| Crystal | Case | Theory | Remark | Result |
|---|---|---|---|---|
| AlMe2Cl adsorbed on β-Si3N4(0001) with 6.0 F and 6.0 NH per nm² | molecular adsorbate, areal density 0.67 nm⁻² | r2SCAN+rVV10 | - | total Bader charge summed over the adsorbate atoms, net of nuclear charge 0.06 e; vacuum energy level shift on adsorption 0.29 eV |
| HCl adsorbed on bare zinc-blende ZnS(110) | molecular adsorbate, areal density 0.82 nm⁻² | r2SCAN+rVV10 | - | total Bader charge summed over the adsorbate atoms, net of nuclear charge -0.03 e; vacuum energy level shift on adsorption -0.04 eV |
| adsorbed MoCl on Mo(321) with preadsorbed Si at 16.2 atoms/nm² | lateral cell area: 1.11 nm² | rev-vdW-DF2 | - | q$_{Bader}$(ads) 0.02 e; change in surface work function after adsorption 0.41 eV; harmonic ν$_{max}$ of the adsorbate 358 cm^-1 |
| SiHMe(OEt)2 adsorbed on α-cristobalite SiO2(101) with 4.9 single silanols per nm² | molecular adsorbate, areal density 0.61 nm⁻² | r2SCAN+rVV10 | - | total Bader charge summed over the adsorbate atoms, net of nuclear charge 0.06 e; vacuum energy level shift on adsorption -0.58 eV |
| CH$_3$OH on EtCp-precovered Ir(111) (1.9 EtCp/nm²) | lateral cell area: 1.61 nm² | rev-vdW-DF2 | - | q$_{Bader}$(ads) -0.07 e; change in surface work function after adsorption 0.13 eV; harmonic ν$_{max}$ of the adsorbate 3318 cm^-1 |
| VCp2 adsorbed on bare Cu(111) | molecular adsorbate, areal density 1.14 nm⁻² | r2SCAN+rVV10 | - | total Bader charge summed over the adsorbate atoms, net of nuclear charge 0.04 e; Φ(with adsorbate) − Φ(without adsorbate) -1.12 eV; absolute Hirshfeld spin moment of the adsorbate 3.00 μB |
| Si2H6 adsorbed on Ru(0001), with a full layer of H in fcc hollows | coverage 0.99 per nm², intact | r2SCAN+rVV10 | some Bader basins are ill defined | total Bader charge summed over the adsorbate atoms, net of nuclear charge -0.01 e |
| BHOC(CF3)(CHC(CF3)(O)) adsorbed on Rh(111) | - | rev-vdW-DF2 | - | q$_{Bader}$(ads) -0.59 e; adsorbate-induced work function change, one adsorbate per 1.57 nm² 0.22 eV; harmonic ν$_{max}$ of the adsorbate 3063 cm^-1 |
| BCl$_3$ on hydroxylated β-Ga$_2$O$_3$(010) carrying 5.8 on-top and 5.8 bridging OH groups per square nanometre | molecular adsorbate, areal density 0.73 nm⁻² | r2SCAN+rVV10 | a bond of the surface opens | total Bader charge summed over the adsorbate atoms, net of nuclear charge 0.02 e; vacuum energy level shift on adsorption 0.53 eV |
| Ni(C$_2$H$_5$)Cl(ads) on NiAl(110) with Al/Ni termination | - | rev-vdW-DF2 | - | q$_{Bader}$(ads) -1.00 e; adsorbate-induced work function change, one adsorbate per 0.94 nm² -0.36 eV; harmonic ν$_{max}$ of the adsorbate 2984 cm^-1 |
| benzotriazole adsorbed on bare Si(100), with buckled dimers (p(2×2)) | molecular adsorbate, areal density 0.85 nm⁻² | r2SCAN+rVV10 | some Bader basins are ill defined | total Bader charge summed over the adsorbate atoms, net of nuclear charge -1.37 e |
| cyclo[C(CH2CH3)CH2CH2CH2CH2] adsorbed on Ni/Si-terminated NiSi(010) (axes b < a < c) | - | rev-vdW-DF2 | - | q$_{Bader}$(ads) -0.61 e; adsorbate-induced work function change, one adsorbate per 1.16 nm² -0.59 eV; harmonic ν$_{max}$ of the adsorbate 3011 cm^-1 |
| AlMe2Cl adsorbed on Si0.5Ge0.5(100)-(2×1), with one H on each dimer atom | coverage 0.82 per nm², intact | r2SCAN+rVV10 | one random arrangement of the alloy | total Bader charge summed over the adsorbate atoms, net of nuclear charge 0.00 e; vacuum energy level shift on adsorption 0.16 eV |
| adsorbed cyclo[CCHCHCHCH] on the Si-terminated CoSi$_2$(111) surface | - | rev-vdW-DF2 | - | q$_{Bader}$(ads) -1.07 e; adsorbate-induced work function change, one adsorbate per 1.12 nm² -0.59 eV; harmonic ν$_{max}$ of the adsorbate 3133 cm^-1 |
| Ti(CH3CH(CH3)O)2(NH2) adsorbed on N/Ti-terminated TiN(100) | - | rev-vdW-DF2 | - | q$_{Bader}$(ads) -0.21 e; adsorbate-induced work function change, one adsorbate per 1.34 nm² -0.55 eV; harmonic ν$_{max}$ of the adsorbate 3450 cm^-1 |
| CH$_3$NCH adsorbed on the Al-terminated RuAl(100) surface | - | rev-vdW-DF2 | - | q$_{Bader}$(ads) -0.97 e; adsorbate-induced work function change, one adsorbate per 1.07 nm² -0.30 eV; harmonic ν$_{max}$ of the adsorbate 2997 cm^-1 |
| 2,2,6,6-tetramethyl-3,5-heptanedione (enol) adsorbed on hydroxylated α-Al2O3(0001), with 15.3 bridging OH per nm² | molecular adsorbate, areal density 0.73 nm⁻² | r2SCAN+rVV10 | - | total Bader charge summed over the adsorbate atoms, net of nuclear charge 0.00 e; vacuum energy level shift on adsorption -0.46 eV |
| CH4 adsorbed on bare Co(0001) | coverage 1.19 per nm², intact | r2SCAN+rVV10 | - | total Bader charge summed over the adsorbate atoms, net of nuclear charge -0.02 e; Φ(with adsorbate) − Φ(without adsorbate) -0.15 eV; absolute Hirshfeld spin moment of the adsorbate 0.01 μB |
| Sn(NMe2)4 adsorbed on hydroxylated monoclinic HfO2(-111), with 2.3 terminal OH and 2.3 bridging OH per nm² | molecular adsorbate, areal density 0.76 nm⁻² | r2SCAN+rVV10 | at best metastable, as a reacted form is lower in r2SCAN+rVV10 | total Bader charge summed over the adsorbate atoms, net of nuclear charge 0.07 e; vacuum energy level shift on adsorption -0.36 eV |
| O3 adsorbed on a free sheet of graphene | coverage 0.77 per nm², intact | r2SCAN+rVV10 | - | total Bader charge summed over the adsorbate atoms, net of nuclear charge -0.26 e; Φ(with adsorbate) − Φ(without adsorbate) 1.01 eV |
| CHNH surface species on tetragonal MoSi$_2$(110) with Mo and Si in the outermost layer | - | rev-vdW-DF2 | - | q$_{Bader}$(ads) -1.48 e; adsorbate-induced work function change, one adsorbate per 1.25 nm² -0.36 eV; harmonic ν$_{max}$ of the adsorbate 3371 cm^-1 |
| TiCpCl2 adsorbed on Si-terminated C54-TiSi2(111) precovered with 18.4 Si per nm² | lateral cell area: 1.36 nm² | rev-vdW-DF2 | the surface itself rearranges; the layer rearranges into a lower form than its reference; an adsorbed state may be short-lived; the layer is metastable | q$_{Bader}$(ads) 0.07 e; change in surface work function after adsorption -0.09 eV; harmonic ν$_{max}$ of the adsorbate 3162 cm^-1 |
| Hf(NEtMe)4 adsorbed on bare Cu2O(111) | molecular adsorbate, areal density 0.81 nm⁻² | r2SCAN+rVV10 | - | total Bader charge summed over the adsorbate atoms, net of nuclear charge 0.19 e; vacuum energy level shift on adsorption -1.13 eV |
| AlH$_2$(ads) on Pt(111) | - | rev-vdW-DF2 | a bond is so stretched that an adsorbate may be little more than its pieces | q$_{Bader}$(ads) 1.37 e; adsorbate-induced work function change, one adsorbate per 1.29 nm² -0.60 eV; harmonic ν$_{max}$ of the adsorbate 1958 cm^-1 |